{"compound": "silicon (Si)", "system": "Au(Si)–Cr(i), charge +1, spin 1, about C3v symmetry, nucleus: Si with 4 Si at 2.36 Å, 6.1 Å from the atom with the most spin, mean of 6 alike", "method": "HSE06 hybrid DFT", "remark": "may be spin-contaminated; the isotropic part lacks core polarization", "eigenvalue of A(²⁹Si) closest to zero [MHz]": 6.09, "²⁹Si hyperfine parameter A2 (principal values ordered by magnitude) [MHz]": 6.40, "largest-magnitude principal value of the ²⁹Si hyperfine tensor [MHz]": 11.5}